Simulation summary

According to PBEsol, Nb2Mn3Al [P63/mmc] has a formation energy from the elements of -0.2 eV/atom.
At the WC level, a (11-20)-oriented surface of rubidium scandium sulfide (RbScS2) [R-3m] (slab thickness = 5.7 Å) shows a calculated direct gap Eg,dir of 1.399 eV.
According to HSE06, a (0001)-oriented surface of Mn-Ni compound MnNi3 [R-3m] (slab thickness = 16.2 Å) (remark: doubtful: it includes the strain energy of another functional's geometry) has a specific surface energy of 1.7 J m-2.
At the PET-OMAD-S (machine-learned potential) level, a (110)-oriented surface of V-Mo compound VMo [Fd-3m] (slab thickness = 17.2 Å) shows a specific surface energy of 2.9 J m-2.
According to HISS, In4AsSb3 [P-1] has a density of states within about 0.4 eV of the Fermi energy of 0.448 states/eV per atom.
According to HSE06, Ga substituting for In (7-fold site) in Pt3In4 [R-3m] (1 in 16) has a substitution energy of -0.2 eV.
According to r²SCAN+SOC, Ti-site Ta (TaTi) (next to 1 Pd and 13 Ti) in Ti-Pd compound Ti4Pd [I4/mmm] (1/20 substitution) has a density of states within about 0.4 eV of the Fermi energy of 1.145 states/eV per atom.
At the LDA level, Sb-site S (SSb) (site 3 of 3) in InAl5As3Sb3 [P3m1] (1/9 substitution) shows a substitution energy of -0.7 eV.
According to HSE06, the neutral H interstitial (H_i) in Ta-Co-Al compound TaCo6Al [P-6m2] (periodic cell with 24 atoms) has a density of states within about 0.4 eV of the Fermi energy of 0.215 states/eV per atom, a spin polarization ratio near the Fermi energy of 0.69 %, a total spin magnetic moment of the cell of 25.08 μB and a maximum site-projected spin moment of 1.694 μB.
At the HSE12s level, CaBiS2Br [C2/m] shows a calculated VBM–CBM gap of 2.7 eV.
According to PBEsol, the Co-Pt-Ni compound Co2Pt3Ni [P-3m1] has a density of states within about 0.4 eV of the Fermi energy of 1.164 states/eV per atom, a spin polarization ratio near the Fermi energy of -49.15 %, a GH of 112.0 GPa, an E_Hill of 292.6 GPa, an elastic stiffness c11 of 452.2 GPa and an elastic stiffness c12 of 182.9 GPa.
According to r²SCAN, a neutral Nb-on-Fe antisite defect (NbFe) (next to 6 Fe, 4 Nb and 2 Y) in Y-Nb-Fe compound YNb3Fe8 [P3m1] (36-atom supercell, referenced to the pure elements) has a defect formation energy of 0.6 eV.
At the SevenNet-l3i5 (machine-learned potential) level, zinc tin oxide (ZnSnO3) [R32] shows a bulk modulus of 151 GPa.
At the HSE06 level, a neutral In-on-Sn antisite defect (InSn) in Mg-In-Sn compound Mg9InSn2 [P4/mmm] (periodic cell with 24 atoms) (remark: doubtful) shows a density of states within about 0.4 eV of the Fermi energy of 0.315 states/eV per atom.
At the r²SCAN level, the (11-20) surface of Hf3ZrBi2As2 [P3m1] (9.8 Å film) shows a calculated VBM–CBM gap of 0.0 eV.
At the r²SCAN+SOC level, a neutral vacant Mo site (VMo) (next to 8 Mo) in Ta-Mo compound Ta3Mo5 [Im-3m] (Mo-rich case, periodic cell with 32 atoms) shows a defect formation energy of 4.7 eV.
At the PBEsol level, Zr-site Ti (TiZr) in CrB-type ZrSi (1/12 substitution) shows a density of states within about 0.4 eV of the Fermi energy of 0.351 states/eV per atom.
According to PBEsol, Ta2WCo12 [I4/m] has a mass density of 12.20 g/cm3, a mean nearest-neighbour distance of 2.431 Å, a lattice constant a of 5.678 Å, a length of lattice vector c of 10.58 Å, a mean separation ⟨d⟩ between tantalum and its 12 closest neighbors of 2.558 Å and a mean separation ⟨d⟩ between tungsten and its 12 closest neighbors of 2.527 Å.
At the r²SCAN level, the SrBeAsH(11-20) surface [P3m1] (slab thickness = 9.9 Å) shows a valence band maximum below the vacuum level of 4.2 eV.
According to optPBE-vdW, O-site P (PO) (next to 2 Ba and 2 La) in barium lanthanum oxide (BaLa2O4) [Cmcm] (6.25% P substitution) has a total spin magnetic moment of the cell of 1.003 μB and a maximum site-projected spin moment of 0.306 μB.
At the r²SCAN+rVV10 level, the (001) surface of ZrNb2Mo2 [Cmcm] (9.3 Å film) shows a specific surface energy of 2.5 J m-2.
At the LDA level, Sc8P3S4 [C2/m] shows a density of states within about 0.4 eV of the Fermi energy of 0.430 states/eV per atom.
According to PBEsol, Se-site Br (BrSe) in chalcopyrite CuInSe2 [I-42d] (1/16 substitution) has a substitution energy of 0.7 eV.
According to r²SCAN, a (001)-oriented surface of Zr-Sn compound Zr2Sn [Pnma] (slab thickness = 9.1 Å) has a density of states within about 0.2 eV of the Fermi energy of 1.004 states/eV per atom.